Formula & Space group & Case & Theory & Remark & Result \\
\hline
the reaction Al(N(CH3)2)3* + RuCl2(CO)3* → Al(N(CH3)2)3Cl* + RuCl(CO)3* on Al/Ru-terminated RuAl(110) & - & - & harmonic transition-state theory on optB88-vdW//rev-vdW-DF2 & the same calculation in rev-vdW-DF2 missed its lab check on barriers; the saddle is only one stage's, and another may be higher; a much lower path may exist; DFT didn't follow the whole path & log10 of the site-normalized forward rate constant in s⁻¹ at unit coverages, 200 °C -17.4; log10 of the site-normalized forward rate constant in s⁻¹ at unit coverages, 300 °C -12.1; log10 of the site-normalized forward rate constant in s⁻¹ at unit coverages, 400 °C -8.3; 300 °C reverse rate constant per site at unit coverages, log10(k/s⁻¹) -14.8 \\
monoclinic HfO$_{2}$ & P2$_{1}$/c, monoclinic & Mg-Cu pair (Mg$_\text{Hf}$–Cu$_\text{i}$), charge +2, spin 1/2, about C1 symmetry, nucleus: Cu with 4 O at 1.81 to 1.84 Å, 1 Mg at 2.49 Å and 1 Hf at 2.65 Å, part of the defect, 3.57 Å from the atom with the most spin & HSE06 & not checked against measurements & e²Qq/h for ⁶³Cu 75.1 MHz; EFG asymmetry (V$_{xx}$ − V$_{yy}$)/V$_{zz}$ 0.04 \\
amorphous In-Ga oxide (In:Ga = 1:5) & - & O atom (bonded to 3 Ga; 3.29 Å from the defect) at interstitial H (charge +1; as a hydroxyl; nearest metals Ga at 2.5 Å, Ga at 2.6 Å, In at 2.8 Å, Ga at 2.8 Å and In at 2.9 Å) & r2SCAN & not checked against measurements; a learned potential made the glass; without the cell's charged background, about 0.2 eV higher per unit of positive charge; with the core hole its sign may differ & initial-state O 1s core-level binding energy shift relative to the O average in the defect-free film 0.41 eV; initial-state O 1s core-level shift (CLS) from the same atom's binding energy in the pristine structure 0.04 eV \\
non-crystalline In–Ga–Zn oxide with [In]:[Ga]:[Zn] = 1:1:2 & - & Zn atom (neighbours O at 1.89, 1.96, 2.00 and 2.11 Å; nearest metal Zn at 3.19 Å; 2.59 Å from the defect) at interstitial H (charge +1; as a hydroxyl; nearest metals Zn at 2.4 Å, Zn at 2.6 Å, Ga at 2.6 Å, In at 2.8 Å and Ga at 2.8 Å) & r2SCAN & not checked against measurements; a learned potential made the glass; without the cell's charged background, about 0.2 eV higher per unit of positive charge; with the core hole its sign may differ & initial-state Zn 1s core-level binding energy shift relative to the Zn average in the defect-free film 0.06 eV; initial-state Zn 1s core-level shift (CLS) from the same atom's binding energy in the pristine structure 0.62 eV \\
amorphous InGaZnO4 & - & O atom (of a hydroxyl; neighbours In at 2.10 Å (which has 6 O), In at 2.14 Å (5 O); H at 0.995 Å; 1.0 Å from the defect) at interstitial H (charge +1; as a hydroxyl; nearest metals Zn at 2.6 Å, In at 2.6 Å, Ga at 2.6 Å, In at 2.7 Å and Zn at 2.8 Å) & HSE06 ΔSCF on r2SCAN geometries & a learned potential made the glass; includes a lasting rearrangement of the glass; without the cell's charged background, about 0.2 eV higher per unit of positive charge & O 1s chemical shift in binding energy, referenced to the average of all O sites in the defect-free film 0.42 eV \\
Q³ α-cristobalite SiO$_{2}$(101) surface (4.9 SiOH nm⁻²) & - & band of the rock of CH3 bonded to N (mixed with the antisymmetric deformation of CH3 bonded to N; Si-N stretch of N bonded to two C and Si; the highest in wavenumber of 4 such; one mode per cell) at the reacting site after the step O-SiMe3* + SiH(NMe2)3 → O-SiH(NMe2)2* + SiMe3(NMe2) (earlier: SiMe3(NMe2) binds at O-H and loses NMe2 as HNMe2), 1.6 nm² cell & r2SCAN+rVV10 & the product may have lower forms & proportion of the band due to the named motion 47 % \\
the aqueous equilibrium [MoO3(C3H2O4)(H2O)]²⁻ + C3H4O4 ⇌ [MoO2(C3H2O4)(C3H3O4)(OH)]²⁻ + H2O & - & ligand, in any protonation state: malonate & r2SCAN-D4/SMD//B3LYP-D4 with 12 explicit outer waters & not checked against measurements, and ωB97M-V/SMD's mean absolute error on binding constants is 2.5 log units & log10 equilibrium constant (25 °C) -3.6 \\
antipolar orthorhombic (Pbca) ZrO2 with Ca on 6.25% of the cation sites and compensating vacancies on 3.12% of the O sites & - & clamped to the polar phase's (001) plane at -2% biaxial strain, in its own lowest orientation, one quasi-random Zr30Ca2O62 cell & r2SCAN+rVV10 & - & cell volume per cation 33.80 Å^3; average in-plane normal stress, (σ$_{1}$ + σ$_{2}$)/2, tension positive -1.7 GPa \\